| Compound | Space group | Theory | Result |
|---|---|---|---|
| MgCr5Te8 | F-43m | PBEsol+DMFT | maximum PM-phase persistent d-shell moment 4.491 μ_B; largest instantaneous d-electron local moment 4.558 μ_B |
| Mg3S2Te | P63mc, hexagonal | r2SCAN meta-GGA | E_f -1.40 eV/atom |